Computed values

[harmonic transition-state theory on rev-vdW-DF2] SiCl₂N(CH₃)₂* dissociation to SiClN(CH₃)₂* + Cl* on Si-terminated PtSi(011) (cell axes ordered b < a < c) (remark: this method missed its lab check on barriers): log10(k_f/s⁻¹) at 200 °C = 7.7, log10(k_f/s⁻¹) at 300 °C = 8.7, log10(k_f/s⁻¹) at 400 °C = 9.4, common logarithm of the rate constant of the back reaction in s⁻¹ per site, at 300 °C and unit coverages = 4.9
[r2SCAN+rVV10] Pca2_1 Hf₀.₅Zr₀.₅O₂(111) ferroelectric capacitor with V(111) electrodes under short-circuit boundary conditions, 6 cation planes thick, ordered alloy, bcc V strained to fit the film, abrupt single-domain model, polarization counted from cubic fluorite, planes counted from the interface that the polarization points away from (remark: not checked against measurements; an electrode reconstructed): LDOS at E_F (cation plane 1) = 0.11 per eV per cation, LDOS at E_F (cation plane 2) = 0.0056 per eV per cation, LDOS at E_F (cation plane 3) = 0.00036 per eV per cation, LDOS at E_F (cation plane 4) = 0.00043 per eV per cation, LDOS at E_F (cation plane 5) = 0.0081 per eV per cation, LDOS at E_F (cation plane 6) = 0.14 per eV per cation
[harmonic transition-state theory on RPBE//rev-vdW-DF2] the reaction Al(CH3CH(CH2)CH3)3F* + TiF3* → Al(CH3CH(CH2)CH3)2F* + Ti(CH3CH(CH2)CH3)F3* on Al-terminated γ-TiAl(110) (remark: may include the slab's own magnetism): log10 k_fwd (s⁻¹ per site, unit coverages) at 200 °C = 6.2, log10 k_fwd (s⁻¹ per site, unit coverages) at 300 °C = 7.2, log10 k_fwd (s⁻¹ per site, unit coverages) at 400 °C = 8.0
[r2SCAN+rVV10] a-ZrF₄, reaction ZrCl* + 3 F* → Zr vacancy + ZrF3Cl(g) at a top Zr atom (originally bonded to 6 F), A = 1.39 nm² per surface cell (remark: not checked against measurements; one site of one small amorphous model): energy to desorb the etch product = 2.91 eV
[harmonic transition-state theory on rev-vdW-DF2] breakdown of CCHCHCCHC* into CCHCHC* and CHC* on an Rh(111) surface carrying a preadsorbed O layer of 6.0 atoms per nm², lateral cell area: 1.01 nm² (remark: this method missed its lab check on clean surfaces' barriers): log10(k_f/s⁻¹) at 200 °C = -5.1, log10(k_f/s⁻¹) at 300 °C = -1.9, log10(k_f/s⁻¹) at 400 °C = 0.4, common logarithm of the rate constant of the back reaction in s⁻¹ per site, at 300 °C and unit coverages = 4.3
[r2SCAN meta-GGA] amorphous gallium zinc oxide with an atomic Ga:Zn ratio of 1:1, Ga atom (bonded to 4 O; 2.68 Å from the defect) at interstitial H (charge -1; as a hydroxyl; nearest metals Ga at 2.4 Å, Zn at 2.4 Å, Ga at 2.7 Å, Ga at 2.8 Å and Ga at 2.8 Å) (remark: such values missed their lab check; a learned potential made the glass; metals trap two of the electrons, and in HSE06 such forms are almost never as stable as charge +1; includes a lasting rearrangement of the glass): ⁷¹Ga quadrupole coupling constant (C_Q) = 7.1 MHz, quadrupole asymmetry parameter η = 0.35
[r2SCAN ΔSCF on r2SCAN+rVV10 geometries] amorphous SiO₂ surface at a coverage of 4.1 OH per nm², Cl atom (bonded to Zr; one of 4 alike) of intact adsorbed ZrCl4, at a coverage of 0.69/nm² (remark: its lab check passed, but had no case like this; one small patch, and a learned potential made the glass; the surface is metastable, as it has a lower form): Cl 2p3/2 XPS binding energy referred to the vacuum level of the surface before adsorption and calibrated to a single measured peak = 204.09 eV
[r2SCAN+rVV10 on r2SCAN geometries] amorphous La₂Si₂O₇ with one added Li atom, q = +1, E_F = E_g/2 above the VBM, average of the lowest-energy sites of all cells (remark: not checked against measurements; a learned potential made the glass; the glass settled further in some cells): solution energy referenced to bulk Li = -2.54 eV, E_sol (ref. free Li atom) = -4.17 eV
[optB88-vdW on rev-vdW-DF2 geometries] bare anatase TiO₂(101) slab, ordered monolayer of the alcohol C12H26O (R-OH → RO* + H*, R = dodecyl, H* on a surface anion) (remark: this kind of calculation missed its lab check; at one density or more, protons moved, so the layer isn't quite the equation's product): most favourable monolayer density in terms of energy per molecule (of 2.58, 3.45 and 5.17) = 5.17 molecules/nm²
[scalar-relativistic r2SCAN] isolated neutral Y–Nb diatomic system, lowest electronic state found, unrestricted calculation: twice the total spin projection (2S_z) at 0.9 Å = 0.00, twice the total spin projection (2S_z) at 1 Å = 2, twice the total spin projection (2S_z) at 1.1 Å = 2, twice the total spin projection (2S_z) at 1.2 Å = 2, twice the total spin projection (2S_z) at 2 Å = 2, twice the total spin projection (2S_z) at 2.2 Å = 2
[r2SCAN + spin-orbit coupling] δ-gallium, r2SCAN-relaxed structure: Sharvin conductance per unit area through the (0001) plane = 0.721 ×10¹⁵ S/m², Sharvin conductance per unit area through the (101̄0) plane = 0.668 ×10¹⁵ S/m², Sharvin conductance per unit area through the (112̄0) plane = 0.663 ×10¹⁵ S/m², Sharvin conductance per unit area through the (101̄1) plane = 0.661 ×10¹⁵ S/m²
[RPBE] interfacial Cu at coincident Ru(0001)/TaN(0001) (WC type, Ta-terminated), Γ = 1/1.01 atoms/nm², 16:13 interface supercell, twisted by 13.9°, TaN lattice strained 2.2% and 2.2% (remark: the same calculation in r2SCAN missed its lab check; an idealized interface, with no sites tried inside the TaN; the conductor would break within itself first): Rice-Wang ΔW_sep per solute, solute retained on the cleaved TaN surface (< 0 embrittling) = -0.67 eV
[r2SCAN+rVV10//rev-vdW-DF2] reaction Ir(EtCp)(chd)(g) + 9/4 CH3OH(g) → Ir(s) + 13/2 C2H4(g) + 9/4 CO(g), chd: 1,3-cyclohexadiene (remark: this method missed its lab check, putting depositions too far uphill): reaction energy without zero-point or thermal corrections = 5.14 eV, reaction Gibbs energy at 200 °C with all gaseous species at partial pressures of 1 bar = 0.16 eV, reaction Gibbs energy at 300 °C with all gaseous species at partial pressures of 1 bar = -0.75 eV, reaction Gibbs energy at 400 °C with all gaseous species at partial pressures of 1 bar = -1.66 eV
[PBEsol ΔSCF on r2SCAN+rVV10 geometries] Si(100)-2×1 surface saturated with H–Si–Si–OH dimers, all oriented the same way within a row, Cl atom (bonded to Hf; one of 4 alike) of intact adsorbed HfCl4, at a coverage of 0.85/nm² (remark: its lab check passed, but had no case like this): Cl 2p3/2 XPS binding energy referred to the vacuum level of the surface before adsorption and calibrated to a single measured peak = 202.98 eV
[rev-vdW-DF2] Al(C₂H₅)₃/RhAl(110) with mixed Al/Rh termination: closest Al(ads)–Rh(surf) contact = 2.57 Å, shortest adsorbate-surface Al-Al bond length = 2.82 Å, closest C(ads)–Rh(surf) contact = 2.25 Å, max. Al-C bond length (adsorbate) = 2.44 Å, d_max(C-C) within the adsorbate = 1.54 Å
[optB88-vdW//rev-vdW-DF2] CH₃CH₂OH(a) → CH₃CH₂O(a) + H(a) on the Ni(111) facet (remark: the same calculation in rev-vdW-DF2 missed its lab check): forward barrier E_a,fwd, referenced to the adsorbed reactant = 0.89 eV, apparent activation barrier, referenced to the gas-phase reactant = 0.16 eV
[r2SCAN meta-GGA] SiO₂/Si₀.₇₅Ge₀.₂₅(110) strained to Si, Si dangling bond (backed by three Si, a centre of the Pb family) near the interface, 0.7 Å into the Si0.75Ge0.25 from interface 2, total charge +1, reaction: Si-H → bare Si + H in a nearby bond (remark: one path at one site in one model; an end point may not be fully relaxed; the same calculation in HSE06 missed its lab check): reverse activation energy = 0.62 eV
[PBE0-D3(BJ)] the gas-phase reaction RuO4 → RuO3 + O (remark: not checked against measurements): reaction enthalpy at 298 K = 372.8 kJ/mol, ΔrS at 298 K, 1 bar = 162 J/(mol K)
[HSE06 hybrid DFT] monoclinic zirconium dioxide, carbon incorporated on the oxygen sublattice next to carbon incorporated on the oxygen sublattice (C_O–C_O), global-minimum configuration found for each charge state (remark: the supercell may bias an open shell's anisotropy; not checked against measurements): thermodynamic transition level ε(+2/+1) relative to the valence band maximum at a hydrostatic volumetric strain of -1.5% = 3.520 eV, CTL (+2/+1) referenced to the valence band edge, -2% in-plane biaxial strain on (001) = 3.574 eV, CTL (+2/+1) referenced to the valence band edge, +2% in-plane biaxial strain on (001) = 3.577 eV, defect level E(+2/+1) − E_v, uniaxially stressed along [100] to -1% strain = 3.566 eV, defect level E(+2/+1) − E_v, uniaxially stressed along [100] to +1% strain = 3.515 eV
[optB88-vdW//rev-vdW-DF2] decomposition of surface-bound CH₃CH₂OH to surface-bound CH₃CH₂O and H on Mo(110) with 5.3 coadsorbed Br atoms per nm², lateral cell area: 1.12 nm² (remark: the same calculation in rev-vdW-DF2 missed its lab check on clean surfaces' barriers; the layer rearranges into a higher form than its reference, and a lower one may exist; any barrier to entering the layer is left out): apparent activation barrier, referenced to the gas-phase reactant = -0.30 eV
[DD-PBE0 on HSE06 geometries] monoclinic HfO2 (P21/c), Mg on Hf's site, charge -1, spin 1/2, about C1 symmetry, nucleus: Hf with 7 O at 2.04 to 2.23 Å, 2.23 Å from the atom with the most spin (remark: this charge is never the stable one; the isotropic part lacks core polarization): Hf-177 isotropic HFCC = -15.7 MHz, axial part (A∥ − A_iso)/2 of the ¹⁷⁷Hf hyperfine tensor = -0.70 MHz
[rev-vdW-DF2] SiH3CH3 adsorbed on Si-terminated tetragonal WSi2(112) (remark: this method missed its lab check): adsorption energy (negative values indicate binding) = -0.31 eV, energy of formation from CH₄(g), SiH₄(g) and H₂(g) = -0.07 eV
[LC-ωPBE-D3(BJ)/SMD//B3LYP-D4 with no outer waters] the aqueous equilibrium [In(H2O)6]³⁺ + C4H13N3 ⇌ [In(C4H13N3)(H2O)3]³⁺ + 3 H2O, ligand, in any protonation state: diethylenetriamine (remark: the same calculation in ωB97M-V/SMD missed its lab check; the method's mean absolute error on like measurements is 8.8 log units): binding constant expressed as log10 K at 25 °C = 29.4
[r2SCAN+rVV10//rev-vdW-DF2] reaction NH3* → NH2* + H* on Ru(0001) precovered with 1.3 chd per nm², 1.59 nm² cell, chd: 1,3-cyclohexadiene (remark: not checked against measurements; the search may have missed a lower arrangement of the layer): energy of reaction with all species adsorbed separately = -0.27 eV
[r2SCAN with HSE06 band edges] zincblende zinc selenide (F4̄3m), molybdenum interstitial defect (Moᵢ) (remark: a lower state may be missing): ZPL position for hole capture by a center of charge +1 = 1.31 eV, relaxation energy for hole capture in charge state +1 = 0.30 eV, average phonon energy ⟨ħω⟩ for hole trapping at a defect of charge +1 = 23 meV, Huang–Rhys factor (lower bound) for hole capture in the +1 charge state = 13.0, classical NMP hole-capture barrier (initial charge state +1) = 0.86 eV, PL FWHM (300 K, hole capture, initial charge +1) = 0.30 eV
[optB88-vdW//rev-vdW-DF2] an adlayer of CH3 on Si-terminated MnP-type RhSi(011) (axes b < a < c), 1.58 nm² cell (remark: not checked against measurements): average chemisorption or physisorption energy per adsorbate at 0.6 per nm², negative if bound = -2.62 eV, average chemisorption or physisorption energy per adsorbate at 2.5 per nm², negative if bound = -2.63 eV, average chemisorption or physisorption energy per adsorbate at 3.8 per nm², negative if bound = -2.60 eV, average chemisorption or physisorption energy per adsorbate at 5.1 per nm², negative if bound = -2.59 eV, average chemisorption or physisorption energy per adsorbate at 6.3 per nm², negative if bound = -2.39 eV, average chemisorption or physisorption energy per adsorbate at 7.6 per nm², negative if bound = -2.25 eV
[HSE06 on r2SCAN geometries (VASP)] germanium (Ge) (Fd3̄m), antimony replacing germanium at the intrinsic stacking fault on the (111) plane, charge q = +1, vs. the same site in the bulk crystal (remark: not checked against measurements): site energy at 0.4 Å from the fault center (hexagonal stacking) = -0.059 eV, site energy at 2.9 Å from the fault center (hexagonal stacking) = -0.037 eV
[r2SCAN with semicore states] In-Ga-Zn oxide (amorphous, 2:1:1 metal atomic ratio), O atom (bonded to 1 In, 2 Ga and 1 Zn at 1.86 to 2.36 Å), pristine, quenched model 4 (remark: such values missed their lab check; a learned potential made the glass): ¹⁷O quadrupole coupling C_Q (eQV_zz/h) = -2.95 MHz
[r2SCAN+rVV10] bare amorphous InGaZnO4, C atom (bonded to 2 H, C and Al, and to Zn of the surface) of intact adsorbed AlEt3, coverage 0.86 per nm² (remark: one small patch, and a learned potential made the glass; at best metastable, as a reacted form is lower): shortest C-H bond distance = 1.09 Å, maximum C–H bond length = 1.10 Å, d(C–C) = 1.54 Å, carbon–aluminum bond length = 2.28 Å, adsorbate–substrate bond distance d(C–Zn) = 2.09 Å, vertical offset Δz from the highest non-H atom of the pre-adsorption surface = 0.9 Å
[harmonic transition-state theory on r2SCAN+rVV10//rev-vdW-DF2] the reaction AlH3(N(CH3)3)* → AlH2(N(CH3)3)* + H* on Al-terminated θ-CuAl2(001) precovered with 8.2 Cl per nm², 1.46 nm² cell (remark: the same calculation in rev-vdW-DF2 missed its lab check on clean surfaces' barriers; the surface itself rearranges; the saddle has no imaginary mode on a rigid slab; the layer rearranges into a higher form than its reference, and a lower one may exist; may be too fast, as any rise to the separated fragments isn't counted): log10(k_f/s⁻¹) at 200 °C = 5.7, log10(k_f/s⁻¹) at 300 °C = 7.0, log10(k_f/s⁻¹) at 400 °C = 7.9
[PBEsol on r2SCAN geometries] extra Sr atom in organosilicate glass (SiCOH) whose bridges are one-quarter CH₂, cell average, taking the minimum-energy configuration from each cell (remark: not checked against measurements; the glass is a bond-switching model): ε(+2/0) − E_v = 3.04 eV
[HSE06+rVV10 on r2SCAN+rVV10 geometries] one Co atom on defect-free freestanding single-layer 1T-HfSe₂, adsorption site, 48-atom periodic sheet (remark: the spin state depends on the k-mesh): top filled electronic level, measured from the vacuum level on the side where the atom sits = -5.01 eV, LUMO level, with the atom-side vacuum level as zero = -4.69 eV